First-principles data

With r2SCAN+rVV10, we obtain for one Ne atom in SiO<sub>2</sub> in the amorphous state (guest at the saddle point in one glass model's migration bottleneck, inside a ring with 6 Si and 6 O members, centred 2.3 Å from the nearest atom before gas insertion, tightest contact Ne to O 2.51 Å) (remark: a learned potential made the glass) a highest harmonic frequency of the guest (host atoms fixed) of 240 cm^-1 and a rigid-host harmonic frequency ω of guest mode 2 (in descending order of frequency) of 220 cm^-1. With r2SCAN meta-GGA, we obtain for an O atom (bonded to 1 In, 2 Ga and 1 Zn; 2.80 Å from the defect) at an O vacancy (charge +2; the missing O was bonded to 2 In and 1 Ga; nearest metals In at 2.2 Å, Ga at 2.7 Å, Zn at 2.7 Å, In at 2.7 Å and Zn at 3.0 Å) in amorphous In-Ga-Zn oxide (In:Ga:Zn = 2:1:1) (remark: not checked against measurements; a learned potential made the glass; without the cell's charged background, about 0.2 eV higher per unit of positive charge; with the core hole its sign may differ) an initial-state oxygen 1s core-electron binding energy minus its mean value in the film without defects of 0.87 eV and a defect-induced initial-state shift in the O 1s binding energy of the same atom of 0.18 eV. With optB88-vdW//rev-vdW-DF2, we obtain for the reaction Mo(N(CH3)2)* → Mo(CH3NCH2)* + H* on Mo(111) (remark: the same calculation in rev-vdW-DF2 missed its lab check; the barrier may be too low, as DFT didn't follow the whole path) a reaction barrier measured from the adsorbed reactant of 0.63 eV. Calculations on wurtzite AlN alloyed with Ca and Ti at 8.33% and 8.33% of the cation sites, respectively ((0001)-oriented film at -3% biaxial strain, single Al<sub>40</sub>Ca<sub>4</sub>Ti<sub>4</sub>N<sub>48</sub> special quasirandom structure) with r2SCAN+rVV10 (remark: not checked against measurements) yield a clamped static relative permittivity perpendicular to the c axis of 8.65 and a static dielectric constant parallel to c at constant strain, ε<sub>∥</sub>^S of 10.78. Calculations on an isolated neutral Li–I atom pair (lowest electronic state found, head-on collision, vs. center-of-mass energy) with scalar-relativistic Hartree-Fock (remark: not checked against measurements) yield a r<sub>min</sub> at 1 eV of 1.700 Å, a r<sub>min</sub> at 3 eV of 1.596 Å, a r<sub>min</sub> at 10 eV of 1.377 Å, a r<sub>min</sub> at 30 eV of 1.085 Å, a r<sub>min</sub> at 100 eV of 0.778 Å and a r<sub>min</sub> at 300 eV of 0.550 Å. With PBEsol (partly with r2SCAN force constants) + T-matrix and Boltzmann transport, we obtain for F at an interstitial site in zinc blende InAs (charge state -1, free-carrier scattering neglected) (remark: the same calculation in r2SCAN missed its lab check on dopants that give free carriers; the defect's scattering is probably a little low; the host's gap nearly or wholly closes in this functional) a threshold defect concentration (10% decrease in lattice thermal conductivity κ<sub>lat</sub>, 300 K) of 2e+19 per cm³ and a threshold defect concentration (50% decrease in lattice thermal conductivity κ<sub>lat</sub>, 300 K) of 4e+20 per cm³. Calculations on nitrogen at the (11-22)[1-100] symmetric tilt grain boundary in hcp ruthenium (one impurity atom per 0.95 nm²) with DFT (PBEsol) (remark: the same calculation in r2SCAN missed its lab check) yield a solute binding energy at the most stable site relative to an interstitial site in bulk Ru, negative if bound of -0.63 eV. With ωB97M-V/SMD//B3LYP-D4 with 12 explicit outer waters, we obtain for the aqueous half-reaction [Pt(OH)4(H2O)2] + 2 e⁻ ⇌ [Pt(OH)4]²⁻ + 2 H2O (remark: the method's mean absolute error on like measurements is 0.19 V) a standard-state reduction potential referenced to SHE of 0.40 V. With transition-state theory on ωB97M-V//r2SCAN+rVV10, we obtain for the reaction O-[C3H9Si]* + AlMe3 → O-AlMe2* + [C3H9Si]Me (AlMe3 = trimethylaluminium) at a full inhibitor layer of (dimethylamino)trimethylsilane (bound by SiMe3(NMe2) + H* → SiC3H9* + C2H7N; 2.7 per nm²), less one molecule per cell, on amorphous Al2O3 with 7.2 OH per nm² (1.11 nm² cell, gas at 10 Pa) (remark: not checked against measurements; from a constrained structure, not a true saddle; one patch of a glass that a learned potential made; the slab has a lower form; with estimated vibrations) a lg(r<sub>net</sub> / s⁻¹) per site, competing pathways excluded, T = 150 °C of -10.5, a lg(r<sub>net</sub> / s⁻¹) per site, competing pathways excluded, T = 250 °C of -6.0 and a lg(r<sub>net</sub> / s⁻¹) per site, competing pathways excluded, T = 350 °C of -3.3. Calculations on HfCl<sub>4</sub> on hydroxylated monoclinic ZrO<sub>2</sub>(-111) with 4.5 bridging OH per nm² (molecular adsorption, coverage 0.75 nm⁻²) with RPBE-D3//r2SCAN+rVV10 (remark: not checked against measurements; a bond of the surface opens) yield an adsorption energy E<sub>ads</sub> (negative = exothermic) of -2.65 eV. With r2SCAN meta-GGA, we obtain for an In atom (with a share of the trapped electrons; neighbours O at 2.05, 2.24, 2.27 and 2.31 Å; nearest metal In at 3.12 Å; 1.84 Å from the defect) at an O vacancy (charge 0; the missing O was bonded to 3 In and 1 Zn; nearest metals In at 1.8 Å, Zn at 2.4 Å, In at 2.6 Å, In at 2.7 Å and In at 3.0 Å) in amorphous In-Zn oxide (In:Zn = 5:1) (remark: a learned potential made the glass; it may ionize in a larger cell) a Δn<sub>s</sub> in the atomic sphere relative to the same atom without the defect of 0.14. Calculations on CHCHCHCHCC(ad) → CCHCHCHCC(ad) + H(ad) on β-Mo<sub>2</sub>N(001) (Mo/N-terminated) with rev-vdW-DF2 yield a d(C–H) at the transition state for the bond being cleaved of 1.40 Å, an absolute value of the transition-state imaginary frequency, frozen slab of 599 cm^-1, a total net Bader charge of the adsorbed species in the TS geometry of -2.00 e and a change in forward activation energy on including zero-point energy of -0.17 eV. Calculations on the dissociation of gas-phase TaCl<sub>3</sub>(NH<sub>2</sub>)⁺ into TaCl<sub>2</sub>(NH<sub>2</sub>)⁺ and Cl with ωB97M-V//ωB97X-D3(BJ) (remark: not checked against measurements) yield an E<sub>diss</sub> at 0 K of 4.61 eV. Calculations on ZB GaN containing 8.33% strontium and 8.33% zirconium (cation basis) (zero pressure, one Ga<sub>40</sub>Sr<sub>4</sub>Zr<sub>4</sub>N<sub>48</sub> SQS) with DFT (PBEsol) (remark: not checked against measurements) yield a total energy relative to the wurtzite structure of 26.6 meV per formula unit. Calculations on the transition state of the gas-phase ligand exchange TaBr5 + SiH3N(CH3)2 → Ta(N(CH3)2)Br4 + SiH3Br (singlet path) with ωB97X-D3(BJ) yield an absolute frequency of the imaginary mode of 144 cm^-1 and a q<sub>Hirshfeld</sub> (first reactant fragment) of 0.04 e. Calculations on Sb/1T-PtS<sub>2</sub> monolayer with one upper-face S monovacancy (one Sb atom, no substrate) (adsorption site on approach from below) with r2SCAN+rVV10 (remark: this method missed its lab check) yield a h above the central plane of the sheet of -2.46 Å.